Computed values

compound  symmetry  case  theory  electron work function [eV]
In<sub>3</sub>Cd<sub>2</sub>Co<sub>2</sub>Sc<sub>4</sub>(10-2) slab  P2/m, no. 10  -  DFT (r2SCAN)  3.4
YPd2B2C  I4/mmm  (101) surface  DFT (r2SCAN)  2.8
L10 PdFe(110) slab  -  -  DFT (r2SCAN)  4.5
SnBi2Sb2  R-3m  (01-15) surface  r2SCAN+rVV10  4.2
AlPd<sub>2</sub>Sr<sub>2</sub>(001) slab  Immm, no. 71  -  DFT (r2SCAN)  2.0
Tc<sub>4</sub>MoSi<sub>3</sub>(11-2) slab  C2/m, no. 12  -  DFT (r2SCAN)  4.7
ZrMgSb(001) slab  P4/nmm, no. 129  -  DFT (r2SCAN)  3.8
La2Mg  I4/mmm  (110) surface  DFT (r2SCAN)  3.1
RhRuTi<sub>2</sub>(111) slab  Fm-3m, no. 225  -  DFT (PBEsol)  3.9
IrW<sub>2</sub>B<sub>6</sub>(010) slab  Cmcm, no. 63  -  DFT (r2SCAN)  4.9
Ni<sub>13</sub>Co<sub>2</sub>(11-3) slab  P-1, no. 2  -  DFT (r2SCAN)  4.9
AlTaSi(010) slab  Cmcm, no. 63  -  DFT (r2SCAN)  4.1
BaHg5  P6/mmm  (11-20) surface  DFT (r2SCAN)  3.5
CdIn2Sn  P4/mmm  (221) surface  DFT (r2SCAN)  3.9
ReW(110) slab  P4/nmm, no. 129  -  DFT (PBEsol)  5.1
Ir<sub>2</sub>Si(210) slab  Fm-3m, no. 225  -  DFT (r2SCAN)  5.4